{"formula": "amorphous HfO2 with 6.7 OH per nm²", "case": "recoil ejection of Hf(OH) from the surface, kick along the outward normal to the group Hf(OH) as a whole, which has 6 Hf-O bonds to the surface and whose Hf lies 2.22 Å below the highest atom, 1.19 nm² cell at 0 K", "xc": "r2SCAN molecular dynamics", "remark": "not checked against measurements; it probably comes clear as an ion, and the cost of making it neutral is counted; may be off, as the trajectory didn't conserve energy well; a learned potential made the glass", "estimated asymptotic outward kinetic energy of Hf(OH)5 for an initial recoil energy of 14.71 eV [eV]": 0.05}